DFT results

Within PBEsol ΔSCF on r2SCAN+rVV10 geometries, an S atom (bonded to 4 F, and to 2 Ru of the surface) of intact adsorbed SF4 on bare Ru(0001) (coverage 0.99 per nm²) (remark: not checked against measurements; at best metastable, as a reacted form is lower) is found to have a sulfur 2p3/2 core-electron binding energy shift (ΔCEBE) from S bonded to 4 F in gaseous SF4, after addition of the work function of the surface without adsorbate of -5.61 eV. An S atom (bonded to H and C, and to 2 Co of the surface) of intact adsorbed EtSH on pristine cobalt (0001) substrate (areal coverage of 1.19 per square nanometer) was studied in RPBE ΔSCF on r2SCAN+rVV10 geometries (remark: not checked against measurements; at best metastable, as a reacted form is lower), where its core-level S 2p3/2 binding-energy shift (relative to S bonded to H and C in gaseous EtSH, after adding the adsorbate-free surface's work function) equals -0.56 eV. An S atom (bonded to H and C, and to 2 W of the surface) of intact adsorbed MeSH on bare W(110) (coverage 0.88 per nm²) was studied in RPBE ΔSCF on r2SCAN+rVV10 geometries (remark: not checked against measurements; at best metastable, as a reacted form is lower), where its core-level S 2p3/2 binding-energy shift (relative to S bonded to H and C in gaseous MeSH, after adding the adsorbate-free surface's work function) equals -0.58 eV. An S atom (in SH; bonded to H, and to Zn of the surface; accepting an H bond from O) of reacted H2S (split into SH (on Zn) and H (on O)) on hydroxylated (0001) surface of wurtzite ZnO with 5.6 bridging OH groups per nm² (areal coverage of 0.92 per square nanometer) was studied in HSE06 ΔSCF on r2SCAN+rVV10 geometries (remark: not checked against measurements; the slab has an unscreened polarization field; other products may be lower), where its S 2p3/2 binding energy shift relative to S bonded to 2 H in gas-phase H2S equals -4.90 eV. Within PBEsol ΔSCF on r2SCAN+rVV10 geometries, an S atom (bonded to 3 O and C) of intact adsorbed MeSO3H on Mo(110), with half a layer of O in threefold hollows (2×1) (coverage 0.89 per nm²) (remark: not checked against measurements; at best metastable, as a reacted form is lower) is found to have a core-level S 2p3/2 binding-energy shift (relative to S bonded to 3 O and C in gaseous MeSO3H, after adding the adsorbate-free surface's work function) of -1.17 eV. An S atom (bonded to H and C, and to Zr of the surface; donating an H bond to O) of intact adsorbed EtSH on bare monoclinic ZrO2(-111) (coverage 0.75 per nm²) was studied in PBEsol ΔSCF on r2SCAN+rVV10 geometries (remark: not checked against measurements), where its S 2p3/2 core-level shift relative to S bonded to H and C in gas-phase ethanethiol equals -0.90 eV. An S atom (bonded to 2 Si and Ni of the surface) of adsorbed atomic S on bare NiSi(010), in the setting Pnma, whose b is the shortest axis (coverage 0.89 per nm²) was studied in PBEsol ΔSCF on r2SCAN+rVV10 geometries (remark: not checked against measurements; the thin slab distorts; the surface is metastable, as it has a lower form; a bond of the surface opens), where its sulfur 2p3/2 core-electron binding energy shift (ΔCEBE) from S bonded to 2 H in gaseous H2S, after addition of the work function of the surface without adsorbate equals -3.57 eV. An S atom (bonded to 2 O, and to Cu of the surface) of intact adsorbed SO2 on pristine copper (111) substrate (areal coverage of 1.14 per square nanometer) was studied in r2SCAN ΔSCF on r2SCAN+rVV10 geometries (remark: not checked against measurements), where its sulfur 2p3/2 core-electron binding energy shift (ΔCEBE) from S bonded to 2 O in gaseous SO2, after addition of the work function of the surface without adsorbate equals -5.90 eV, its initial-state component of the S 2p3/2 XPS chemical shift with respect to S coordinated by 2 O in gaseous SO2, after addition of the adsorbate-free substrate's work function equals -1.13 eV and its core-hole screening part of ΔEB(S 2p3/2) relative to S coordinated by 2 O in SO2(g), with the adsorbate-free work function Φ added equals -4.77 eV.